formula; space group; system; method; remark; result
IrIn; C2/m; (010) surface, 6.7 Å film; DFT-r2SCAN; -; mean density of states in a window of roughly ±0.2 eV centred on E_F 0.702 states/eV per atom
cubic CaRhCu4; F-43m, cubic; neutral missing Rh atom (v(Rh)), 24-atom cell, from the pure elements; optB88-vdW; doubtful: it includes the strain energy of another functional's geometry; ΔE_f 0.9 eV